PBEsol gives ordered In₀.₅Al₀.₅N (P3m1) (+1.5% uniaxial strain parallel to [0001]) a volume of 13 Å³/atom. PBE0@PBE gives ordered Rb₀.₅Na₀.₅F (R3̄m) a calculated smallest direct gap of 8.746 eV.